Computed values

r2SCAN+D3(BJ) run on ordered SnS0.5Se1.5 [Cm] finished: formation energy = -0.5 eV per atom
DFT-PBE run on ordered Ta0.5Nb0.5N [P-6m2] finished: formation energy = -1.2 eV per atom
rVV10 run on hcp yttrium(10-10), 18.7 Å film (remark: doubtful: it includes the strain energy of another functional's geometry) finished: surface energy = 1.1 J/m²
hybrid DFT (HSE06) run on ordered Sc0.25Al0.75N [Pm-3m], neutral Al vacancy defect (Vac(Al)), 32-atom cell (remark: doubtful: the moment doesn't fit the electron count, so bands are partly filled on this k-mesh) finished: computed widest gap near the Fermi level = 2.973 eV, computed gap between filled and empty levels = 0.000 eV, net spin moment of the cell = 2.229 μB, largest spin moment on one atom = 0.172 μB
PET-OMat-S (machine-learned potential) run on Nb6PbSn [Pm-3], neutral Pb-on-Nb antisite, 32-atom cell, from the pure elements finished: formation energy = 1.4 eV
DFT-PBE run on ordered Hf0.8Zr0.2C [R-3m], neutral C vacancy defect (Vac(C)) (site 1 of 3), 30-atom cell, from the pure elements finished: formation energy = 1.0 eV
SevenNet-l3i5 (machine-learned potential) run on ordered W0.5Mo0.5B2 [R3m], S on the B site (S(B)) (site 2 of 4), 1 in 16 finished: substitution energy = 1.9 eV
DFT-PBE run on YAuGe(11-20) [P63mc], 9.0 Å film finished: mean distance to the nearest neighbour = 2.693 Å, distance between the film's outermost nuclei = 7.104 Å, shortest distance between two atoms = 2.612 Å
hybrid DFT (HSE06) run on Cd6Se5Te [P3m1], neutral Te on the Se site (Te(Se)) (site 5 of 5), 36-atom cell finished: computed widest gap near the Fermi level = 1.036 eV, computed gap between filled and empty levels = 1.036 eV
DFT (LDA) run on In2AlGaO6 [R3] finished: formation energy = -2.2 eV per atom
DFT-PBEsol run on hafnia (HfO2) [P21212], (010) surface, 10.3 Å film finished: electron affinity = 1.7 eV; vs measured: HfO2 (phase not stated): electron affinity = 2.5 eV
DFT (r2SCAN) run on hcp Ni [P63/mmc] finished: magnetic moment = 0.7 μB per atom; vs measured: Ni (Fm-3m): saturation moment per atom = 0.6 μB (bulk)